Simulation summary

RbAg2VS4 (#40) was studied in r2SCAN+rVV10, where its effective mass of holes in the c direction equals 0.60 mₑ, its hole effective mass along b equals 7.4 mₑ and its m_h* along a equals 15 mₑ.
Cs2PtTeO6 (P-3m1) was studied in r²SCAN, where its m_h* (ab plane) equals 20 mₑ and its effective mass of holes in the c direction equals 4.1 mₑ.
CrTiWO6 (#102) was studied in r2SCAN+U, where its m_h* (ab plane) equals 2.4 mₑ and its effective mass of holes in the c direction equals 16 mₑ.
Within r2SCAN+rVV10, C11H18N4O5SZn (#2) is found to have a hole effective mass at 15° from [01−1] of 3.6 mₑ, a hole effective mass at 15° from the a* axis of 9.1 mₑ and a hole effective mass at 6° from [011] of 31 mₑ.
NaCu2VSe4 (P-42m) was studied in r2SCAN+rVV10, where its m_h* (ab plane) equals 0.47 mₑ.
EuSn3I8 (#166) was studied in r2SCAN+rVV10, where its m_h* (ab plane) equals 9.8 mₑ.
Rb8ZrMo6O24 (#12) was studied in r²SCAN, where its hole effective mass at 11° from [10−1] equals 42 mₑ.
Gd2Ge2O7 (#1) was studied in r²SCAN, where its m_h at 13° to [001] equals 4.3 mₑ, its hole effective mass at 9° from the normal to the ac plane equals 8.3 mₑ and its effective hole mass along a direction 10° from the a axis equals 19 mₑ.
Within r²SCAN, CaYCuS3 (Pnma) is found to have a hole effective mass along b of 0.48 mₑ, an effective mass of holes in the c direction of 9.6 mₑ and a m_h* along a of 15 mₑ.
Ca3InP3 (#62) was studied in r²SCAN, where its hole effective mass along b equals 0.29 mₑ, its effective mass of holes in the c direction equals 1.0 mₑ and its m_h* along a equals 1.2 mₑ.
CsVPS5 (#2) was studied in r2SCAN+rVV10, where its m_h* along a equals 1.1 mₑ and its hole effective mass at 5° from the normal to the ac plane equals 13 mₑ.
LiN2HO6 (C2/c) was studied in r²SCAN, where its effective hole mass along a direction 2° from the a axis equals 3.1 mₑ, its hole effective mass along b equals 6.2 mₑ and its hole mass 2° off the ab-plane normal equals 33 mₑ.
C9H6F3NOS (#4) was studied in r2SCAN+rVV10, where its hole effective mass along b equals 1.6 mₑ and its m_h* along a equals 3.7 mₑ.
Within r2SCAN+rVV10, NaLiTl2Cl8 (#82) is found to have a m_h* (ab plane) of 3.3 mₑ and an effective mass of holes in the c direction of 22 mₑ.
Ca2ZnAs2 (#36) was studied in r²SCAN, where its m_h* along a equals 0.29 mₑ, its hole effective mass along b equals 0.70 mₑ and its effective mass of holes in the c direction equals 1.2 mₑ.
C15H12N2O (P-1) was studied in r2SCAN+rVV10, where its m_h at 13° to [001] equals 6.5 mₑ, its hole effective mass at 33° from [11−1] equals 11 mₑ and its hole effective mass at 19° from [1−10] equals 29 mₑ.
Within r2SCAN+rVV10, SbOF (#14) is found to have a hole mass 9° off the ab-plane normal of 1.1 mₑ, a hole effective mass along b of 2.4 mₑ and an effective hole mass along a direction 9° from the a axis of 6.1 mₑ.
Li4TaVO6 (C2) was studied in r2SCAN+U, where its hole effective mass along b equals 18 mₑ, its hole effective mass at 11° from [101] equals 21 mₑ and its hole effective mass at 11° from [10−1] equals 37 mₑ.
Li8PtO6 (#148) was studied in r²SCAN, where its m_h* (ab plane) equals 3.1 mₑ and its effective mass of holes in the c direction equals 2.4 mₑ.
BiTe2Br4 (P-1) was studied in r2SCAN+rVV10, where its hole effective mass at 16° from [11−1] equals 2.5 mₑ, its hole effective mass at 20° from [011] equals 5.3 mₑ and its hole effective mass at 16° from [1−11] equals 7.0 mₑ.
Within r²SCAN, KNd(SO4)2·H2O (P21/c) is found to have a hole effective mass along b of 15 mₑ, a hole effective mass at 12° from [101] of 15 mₑ and a hole effective mass at 10° from [10−1] of 32 mₑ.
Within r²SCAN, CuZnP4O12 (#15) is found to have a hole effective mass at 3° from [10−1] of 41 mₑ.
Rb2SnTe2Se (P-1) was studied in r2SCAN+rVV10, where its effective hole mass along a direction 2° from the a axis equals 1.4 mₑ, its hole mass 10° off the ab-plane normal equals 5.2 mₑ and its hole effective mass perpendicular to the ac plane equals 10 mₑ.
Within r2SCAN+rVV10, monoclinic K2TeBr6 is found to have a hole mass 7° off the ab-plane normal of 1.1 mₑ, a hole effective mass along b of 3.7 mₑ and an effective hole mass along a direction 7° from the a axis of 4.2 mₑ.